DFT results

## C4TaZr3 (Pm-3m, No. 221)
r2SCAN+D3(BJ)-ATM results
mean density of states in a window of roughly ±0.4 eV centred on EF: 0.193 states/eV per atom
modulus of rigidity (Hill average): 196.8 GPa
VRH-averaged elastic modulus E: 471.9 GPa
νH: 0.199
isotropic aggregate VP: 7.893 km s⁻¹
polycrystalline shear wave velocity: 4.837 km s⁻¹